Computed values

Crystal	Space group	System	Functional	Result
Mg2ZnO3 (magnesium zinc oxide)	No. 164	T/K = 600	r2SCAN	lattice thermal conductivity 6.1 W/(m K); isotopically pure lattice thermal conductivity 6.2 W/(m K); lattice thermal conductivity in 100 nm grains 5.1 W/(m K); lattice thermal diffusivity 1.5 mm²/s; isochoric heat capacity 4.10 MJ/(m³ K); heat capacity weighted anharmonic linewidth percent of frequency 4.6
AgNiAlF6 (silver nickel aluminum fluoride)	No. 163	T/K = 600	r2SCAN+U	lattice thermal conductivity (a) 1.6 W/(m K); lattice thermal conductivity (b) 1.6 W/(m K); lattice thermal conductivity (c) 0.64 W/(m K)